RPBE//rev-vdW-DF2 gives CHNH(ads) → HCN(ads) + H(ads) on the Ir(111) surface (remark: not checked against measurements) a reaction energy with each species adsorbed separately of 0.54 eV.
transition-state theory on RPBE//r2SCAN+rVV10 gives the reaction Cl* + H* → HCl(g) (recombinative desorption) at neighbouring atoms of two dimers in one row (Ge-Cl and Ge-H) on otherwise bare Ge(001)-(2×1) strained −1.5% in plane (slab model with a 2.48 nm² lateral cell) (remark: r2SCAN+rVV10 missed its lab check on barriers; the products lie above the transition state) a log10 k (k in s⁻¹) at 300 °C of 3.3, a log10 k (k in s⁻¹) at 400 °C of 4.7 and a log10 k (k in s⁻¹) at 500 °C of 5.8.
r2SCAN meta-GGA predicts that the Rh2Si-terminated MnP-type RhSi(101) / 2.6 O atoms per nm² / Rh2Si-terminated MnP-type RhSi(101) junction (stacking from bottom to top, close-packed rows parallel, leads aligned) (remark: this method missed its lab check; an idealized interface; the parted faces rebuild; a lower structure may exist) has a work of separation W_sep at the weakest plane of 3.04 J m-2.
ωB97M-V/SMD//B3LYP-D4 gives HF attack on a Si(OSiH3)2(OH)-OH cluster representing SiO2 with Si–O bond rupture in aqueous medium (1 M etchant, 3 more waters treated explicitly, associative channel) (remark: this method missed its lab check; the change with temperature is unreliable) an activation free energy at 80 °C (largest rise from the reactants or any earlier minimum) of 66.9 kJ mol⁻¹ and a log10 of the per-bond transition state theory rate in s⁻¹ at 80 °C in 1 M etchant of 3.0.
r2SCAN+rVV10 gives Hf0.5Zr0.5O2 (polar orthorhombic Pca2₁) doped with Gd on 6.25% of the cation sublattice and charge-balanced by vacancies on 1.56% of O sites ((111)-oriented film at -3% epitaxial strain, biaxial, one Hf15Zr15Gd2O63 special quasirandom structure, uniform switching through the t-phase) (remark: not checked against measurements) a ferroelectric switching barrier of 40.4 meV per formula unit, an energy of the polarization-reversed state with respect to the starting state, for a fixed dopant arrangement of 28.5 meV per formula unit, a ½ΔP on switching, c-axis component of 52.3 μC cm⁻² and an out-of-plane spontaneous polarisation of 31.5 μC cm⁻².
r2SCAN+rVV10 with PBEsol's Born charges and ε∞ predicts that (La, Sc) co-doped Ruddlesden-Popper Sr3Ti2O7 (1 La on Sr sites and 1 Sc on Ti sites per 2 formula units) (lowest arrangement found, stress-free, space group P1, the ideal Ruddlesden-Popper cell's axes a ≤ b, single domain at 0 K and fixed strain) (remark: this method missed its lab check; the cell is polar, so this may be a frozen ferroelectric's response) has a smallest eigenvalue of the static dielectric tensor of 23.8, a second-largest eigenvalue of the total (electronic + ionic) dielectric tensor of 58.3 and a largest principal zero-frequency dielectric constant of 92.5.
r2SCAN+rVV10 predicts that the band of the skeletal bend at C bonded to three C and Hf (mixed with the skeletal bend at CH bonded to two C and Hf; the lower in wavenumber of 2 such; 4 modes per cell) at the reacting site after the step N-H* + Hf(MeCp)2Me(OMe) → N-Hf(MeCp)2(OMe)* + CH4 on β-Si3N4(0001) with 6.0 NH2/nm² and 6.0 NH/nm² (computational cell 1.5 nm² in area) (remark: not checked against measurements; the product may have lower forms; less sure, as it couples to atoms that were held) has a surface-normal component of the infrared intensity per cell of 3.3 km/mol.
LAK on r2SCAN geometries predicts that a Zn atom (bonded to 3 O; to 4 O without the defect; 2.65 Å from the defect) at an O vacancy (charge +2; the missing O was bonded to 1 Ga and 3 Zn; nearest metals Ga at 2.5 Å, Zn at 2.6 Å, Zn at 2.7 Å, Zn at 2.8 Å and Ga at 3.6 Å) in amorphous oxide of Ga and Zn in the atomic ratio 1:1 (remark: such values missed their lab check; a learned potential made the glass; includes a lasting rearrangement of the glass) has an electric quadrupole interaction constant C_Q(⁶⁷Zn) of 52.7 MHz.
RPBE//rev-vdW-DF2 gives the reaction MoON* → MoO* + N* on Mo/N-terminated β-Mo2N(001) (remark: this method puts whole depositions too far uphill) a reaction energy with each species adsorbed separately of 0.35 eV.
rev-vdW-DF2//r2SCAN+rVV10 predicts that the reaction [CH3S]* + MoCl5 → Cl* + [CH3S]MoCl4 at a full inhibitor layer of methanethiol (bound by MeSH → CH3S* + ½ H2; 8.1 per nm²), less one molecule per cell, on bare W(110) slab (1.48 nm² of surface per supercell) (remark: not checked against measurements; the reference layer relaxed to a lower form) has a reaction energy from the separated reactants to the separated products of -0.39 eV.
HSE06 hybrid DFT predicts that monoclinic (P21/c) HfO2 with Al on 12.5% of the cation sites and compensating vacancies on 3.12% of the O sites, with the dopants clustered on neighbouring sites (Hf28Al4O62 supercell, zero stress) (remark: not checked against measurements) has an orientationally averaged ε∞ of 4.10.
HSE06 hybrid DFT predicts that an Al–N defect pair (Al_Ga–N_i) in GaN (gallium nitride) (charge +1, spin 1, about Cs symmetry, nucleus: Ga with 4 N at 1.90 to 1.96 Å, 1.96 Å from the atom with the most spin, mean of 2 alike) has a ⁶⁹Ga quadrupole coupling constant of 47.3 MHz, an EFG asymmetry (Vxx − Vyy)/Vzz of 0.15, a N↑ − N↓ in the atom's Voronoi cell of 0.030 electrons, a local s-channel spin population (PAW-sphere projection) of 0.005 electrons, a l = 1 component of the spin population in the atom's PAW sphere of 0.024 electrons and a d-projected spin magnetization within the atom's PAW sphere of 0.013 electrons.
r2SCAN+rVV10//rev-vdW-DF2 gives NH3 adsorbed on NH-precovered Ru(0001) with 5.9 NH per nm² (slab area 1.02 × 10⁻¹⁴ cm² per cell) (remark: the same calculation in rev-vdW-DF2 missed its lab check on clean surfaces) an adsorption energy E_ads (negative = bound) of -1.08 eV and a change in adsorbate binding energy from the clean surface (positive = weakened, negative = strengthened) of 0.23 eV.
scalar-relativistic ωB97M-V gives the C + P system (two neutral atoms in free space) (collision: head-on, energy: CM frame, electronic state: lowest found) (remark: not checked against measurements) a closest-approach distance at 1000 eV of 0.2961 angstrom and a closest-approach distance at 3000 eV of 0.1668 angstrom.
RPBE//r2SCAN+rVV10 gives the reaction H(g) → H(surface) on H-covered Al(111) at a coverage of 21.8 H atoms/nm², starting from the clean surface (periodic surface cell, 0.83 nm² in area) (remark: r2SCAN+rVV10 missed its lab check; a rebuilt layer, which a real surface needn't reach) an integral reaction energy at this coverage, averaged from zero coverage of -2.10 eV.
ωB97M-V//ωB97X-D3(BJ) gives the fragmentation of an isolated Fe(CO)2(NO)2 molecule into Fe(CO)(NO)2⁻ and CO upon electron attachment (remark: not checked against measurements; spin-contaminated) a thermodynamic threshold (T = 0 K) of -0.60 eV.
HISS predicts that vacant O site in amorphous In2O3 (180-atom supercell, sample 4) (remark: a learned potential made the glass; not checked against measurements; the highest saddle's energy is only estimated) has a percolation barrier for migration, referenced to the deepest site, charge +2 of 1.48 eV.
r2SCAN+rVV10 gives bare HfO2(001) (monoclinic, rearranged, 17.1 HF adsorbed per nm²) (periodic surface cell, 1.05 nm² in area) (remark: a rebuilt layer, which a real surface needn't reach) an avg. Bader partial charge prior to modification, surface Hf binding 3 added F of 2.66 e, a mean net atomic charge (Bader) after modification, surface Hf with 3 added F neighbors of 2.81 e, a mean Hf–O back-bond length before modification, for back bonds that stay intact, surface Hf bonded to 3 of the added F of 2.151 angstrom and a mean Hf–O back-bond length after modification, intact back bonds of surface Hf bonded to 3 added F of 2.130 angstrom.
r2SCAN+rVV10//rev-vdW-DF2 predicts that CH3F adsorbed on CsCl-type RuSi(110) with Ru/Si termination (remark: the same calculation in rev-vdW-DF2 missed its lab check on binding energies) has a ΔG_ads (harmonic approximation, 200 °C, 10 Pa) of 0.69 eV, a ΔG_ads (harmonic approximation, 300 °C, 10 Pa) of 0.88 eV and a ΔG_ads (harmonic approximation, 400 °C, 10 Pa) of 1.07 eV.
PBE0-D3(BJ)/SMD//B3LYP-D4 predicts that the Si–O bond-breaking step in the wet etching of SiO2 (modeled by the Si(OH)2F-OSi(OH)3 cluster) by aqueous HF with H3PO4 (with 3 extra water molecules treated explicitly, 1 mol L⁻¹ preassembled etchant, via an associative pathway) (remark: this method missed its lab check) has an activation free energy at 25 °C (largest rise from the reactants or any earlier minimum) of 40.3 kJ mol⁻¹ and a log10 of the pseudo-first-order Eyring rate constant per bond in s⁻¹ at 25 °C and 1 mol/L preassociated etchant of 5.7.
HSE06 hybrid DFT gives Fe substituting for B (FeB) in h-boron nitride a nearest-neighbour Fe–N distance, charge state +1 of 1.74 angstrom, an iron displacement from the lattice site in the +1 charge state of 0.97 angstrom, a nearest-neighbour Fe–N distance, charge state 0 of 1.83 angstrom, an iron displacement from the lattice site in the 0 charge state of 1.04 angstrom, a nearest-neighbour Fe–N distance, charge state -1 of 1.87 angstrom and an iron displacement from the lattice site in the -1 charge state of 1.20 angstrom.
harmonic transition-state theory on rev-vdW-DF2 gives the elementary step H2* → 2 H* on the Si termination of tetragonal MoSi2(112) at a precoverage of 9.7 H nm⁻² (slab area 1.24 × 10⁻¹⁴ cm² per cell) (remark: this method missed its lab check on clean surfaces' barriers; the surface itself rearranges; the barrier may be too high, as the path starts above the reactants' lowest state; the layer rearranges into a higher form than its reference, and a lower one may exist; DFT didn't follow the whole path) a 300 °C reverse rate constant per site at unit coverages, log10(k/s⁻¹) of 2.2.
rev-vdW-DF2 predicts that CHNH2 adsorbed at the Al-terminated γ-TiAl(110) surface has a r_max(N–H), adsorbate-internal bonds of 1.03 angstrom.
LAK on r2SCAN geometries gives an In atom (bonded to 6 O; 3.82 Å from the defect) at an O vacancy holding two H (charge 0; as two H on metals; the missing O was bonded to 2 In, 1 Ga and 1 Zn; nearest metals Ga at 2.0 Å, In at 2.4 Å, Zn at 2.4 Å, In at 2.5 Å and In at 3.2 Å) in a-InGaZnO (In:Ga:Zn = 4:1:1) (remark: such values missed their lab check, which had only other elements; a learned potential made the glass) a C_Q (e²qQ/h) of ¹¹⁵In of 143 MHz.
HSE06 hybrid DFT predicts that a Si vacancy (V_Si) near the interface of a coherent Si0.75Ge0.25 film on Si(001) (d = 0.7 Å into Si from interface 1, 4 bonded Si neighbours) (remark: one site in one model) has a net spin magnetic moment in charge state 0 of 0.00 μB and a d(Si–Si), shortest across the vacancy in the 0 charge state of 2.89 angstrom.
r2SCAN+rVV10 predicts that the removal of one surface atom as ZrF4(g) on reconstructed fluorinated monoclinic ZrO2(-111) surface bearing F, after replacement of 2.3 O atoms per nm² with 2 F each (periodic surface cell, 1.33 nm² in area) (remark: not checked against measurements; a rebuilt layer, which a real surface needn't reach; an upper bound) has a lowest-energy removal cost among the sites examined, any ligands taken off the surface of 2.73 eV.
r2SCAN meta-GGA gives an O atom (bonded to 4 In; 2.94 Å from the defect) at an O vacancy (charge 0; the missing O was bonded to 2 In and 2 Zn; nearest metals In at 1.3 Å, In at 1.8 Å, Zn at 2.3 Å, Zn at 2.7 Å and Ga at 3.5 Å) in a-InGaZnO (In:Ga:Zn = 2:1:1) (remark: not checked against measurements; a learned potential made the glass; includes a lasting rearrangement of the glass; with the core hole its sign may differ) an initial-state O 1s core-level shift (CLS) from the mean O binding energy in the defect-free film of 0.06 eV and a defect-induced initial-state shift in the O 1s binding energy of the same atom of -0.01 eV.
transition-state theory on rev-vdW-DF2//r2SCAN+rVV10 gives the reaction [C5H9N2]* + RuO4 → [C5H9N2]O2RuO2* at a full inhibitor layer of 1,3-dimethylimidazol-2-ylidene (bound by IMe + H* → C5H9N2*; 0.7 per nm²) on amorphous SiO2 with a methylated surface, used as a model of SiOCH, having 2.8 Si-CH3 and 1.4 OH per square nanometer (1.45 nm² slab cell, gas phase at 10 Pa) (remark: not checked against measurements; a product has no bond to the surface, and might desorb; an unconfirmed saddle; one patch of a glass that a learned potential made; the slab may have a lower form; with estimated vibrations) a log10(k_−1/s⁻¹) for the reverse step at 250 °C of 3.6.
PBE0-D3(BJ) predicts that the gas-phase reaction MoOF4 → MoOF3 + F has a bond dissociation enthalpy, ΔH_298 of 419.2 kJ mol⁻¹ and an entropy of reaction at 298 K and 1 bar of 173 J/(mol K).
unimolecular rate theory on ωB97M(2)//PBE0-D3(BJ) predicts that gaseous MoBr4 (10 Pa in 100 Pa of N2) (remark: the same calculation in ωB97M-V missed its lab check on main-group rates) has an upper-limit log10 k_tot (k_tot in s⁻¹), single-step unimolecular dissociation, all channels, 100 °C of -22.6, an upper-limit log10 k_tot (k_tot in s⁻¹), single-step unimolecular dissociation, all channels, 200 °C of -14.8, an upper-limit log10 k_tot (k_tot in s⁻¹), single-step unimolecular dissociation, all channels, 300 °C of -9.8, an upper-limit log10 k_tot (k_tot in s⁻¹), single-step unimolecular dissociation, all channels, 400 °C of -6.5 and a conservative (lower-bound) decomposition temperature, total one-step unimolecular rate of 0.01 s⁻¹ of 620 °C.
scalar-relativistic PBE0 predicts that the O + Co system (two neutral atoms in free space) (collision: head-on, energy: CM frame, electronic state: lowest found) (remark: not checked against measurements) has a closest-approach distance at 1 eV of 1.242 angstrom, a closest-approach distance at 3 eV of 1.195 angstrom, a closest-approach distance at 10 eV of 1.089 angstrom, a closest-approach distance at 30 eV of 0.933 angstrom, a closest-approach distance at 100 eV of 0.723 angstrom and a closest-approach distance at 300 eV of 0.548 angstrom.
PBE0-D3(BJ)//ωB97X-D3(BJ) predicts that the gas-phase dissociation InH2(NMe2) → InH(NMe2) + H (remark: not checked against measurements) has a D_0 of 2.93 eV.